{"formula": "Cs₂PtCl₄ (cesium tetrachloroplatinate)", "sg": "P4/mmm", "case": "(110)-oriented surface, outermost layer half a plane of Cs, subsurface Cl", "xc": "r2SCAN+rVV10", "tensile surface stress averaged over directions [N/m]": 0.0}
{"formula": "V₃RbO₈", "sg": "P2₁/m", "case": "(001)-oriented surface, outermost layer Rb, subsurface 2 O", "xc": "r²SCAN", "tensile surface stress averaged over directions [N/m]": 0.2}
{"formula": "RuNbSb half-Heusler", "case": "(100)-oriented surface, outermost layer half a plane of Ru, subsurface NbSb", "xc": "r²SCAN", "tensile surface stress averaged over directions [N/m]": 1.6}
{"formula": "YbPtSb", "sg": "F-43m", "case": "(100) surface, ending in half a plane of Pt over YbSb", "xc": "r²SCAN", "tensile surface stress averaged over directions [N/m]": 0.2}
{"formula": "CrFeO₃", "sg": "R3̄", "case": "(0001)-oriented surface, outermost layer Fe, subsurface 3 O", "xc": "r2SCAN+U", "tensile surface stress averaged over directions [N/m]": -1.5}
{"formula": "Rh₃ErSi₂", "sg": "Imma", "case": "(101)-oriented surface, outermost layer half a plane of Rh, subsurface 2 Si", "xc": "r²SCAN", "tensile surface stress averaged over directions [N/m]": 1.7}
{"formula": "GdTe₂ (gadolinium ditelluride)", "sg": "P4/nmm", "case": "(100)-oriented surface, outermost layer GdTe₂, subsurface GdTe₂", "xc": "r2SCAN+rVV10", "tensile surface stress averaged over directions [N/m]": 0.8}
{"formula": "SnZnAu₂Sr", "sg": "I4̄m2", "case": "(112)-oriented surface, outermost layer Au, subsurface SrZnSn", "xc": "r²SCAN", "tensile surface stress averaged over directions [N/m]": 1.1}
{"formula": "Al₂TaTi₃", "sg": "P3̄m1", "case": "(101̄0)-oriented surface, outermost layer TiAl, subsurface TiTa", "xc": "r²SCAN", "tensile surface stress averaged over directions [N/m]": 2.2}
{"formula": "SnAg₂Te₂Se", "sg": "Cmc2₁", "case": "(100)-oriented surface, outermost layer Te, subsurface Ag", "xc": "r2SCAN+rVV10", "tensile surface stress averaged over directions [N/m]": 0.1}
{"formula": "ZnIr₃Ca₃", "sg": "Cmcm", "case": "(001)-oriented surface, outermost layer half a plane of Zn, subsurface Ir", "xc": "r²SCAN", "tensile surface stress averaged over directions [N/m]": 1.1}
{"formula": "SnMnF₄", "sg": "P1̄", "case": "(001)-oriented surface, outermost layer Sn, subsurface 2 F", "xc": "r2SCAN+U", "tensile surface stress averaged over directions [N/m]": -0.3}
{"formula": "monoclinic calcium pyroniobate", "case": "(100)-oriented surface, outermost layer O, subsurface Nb, O and NbO", "xc": "r²SCAN", "tensile surface stress averaged over directions [N/m]": 0.9}
{"formula": "rutile vanadium dioxide", "case": "(110)-oriented surface, outermost layer O, subsurface V₂O₂", "xc": "r²SCAN", "tensile surface stress averaged over directions [N/m]": 2.0}
{"formula": "Nb7Ru6B8", "sg": "P6/m", "case": "(11-20) surface, ending in Nb over NbB", "xc": "r²SCAN", "tensile surface stress averaged over directions [N/m]": 2.9}
{"formula": "Sc5SeS5", "sg": "C2/m", "case": "(001) surface, ending in half a plane of S over Sc, S and Sc", "xc": "r²SCAN", "tensile surface stress averaged over directions [N/m]": 0.3}